compound	system	functional	remark	log10 of the uptake rate on Mo(110) over that on Si3N4 (250 °C)
bare Mo(110) versus amorphous Si3N4 with 4.3 NH2 and 4.3 NH per nm²	initial uptake of MoO2Cl2 after the inhibitor phenol (100 Pa; a layer with a one-molecule gap in each cell wherever it stays), precursor at 10 Pa	transition-state theory on r²SCAN+rVV10 (no better than guessing on published processes)	this method missed its lab check on sticking probabilities; first steps on ideal surfaces, not a film's selectivity; one patch of a glass that a learned potential made; the slab has a lower form; this approach missed its lab check on selectivity; uptake on Mo(110) may be too high	1.4